Simulation summary

compound; symmetry; system; method; maximum PF/τ at 300 K [×10¹⁰ W/(m K² s)]; maximum PF/τ at 600 K [×10¹⁰ W/(m K² s)]; maximum PF/τ at 900 K [×10¹⁰ W/(m K² s)]
MgGa2SiN4; I-42m, tetragonal; holes; r2SCAN + SOC; 26; 59; 72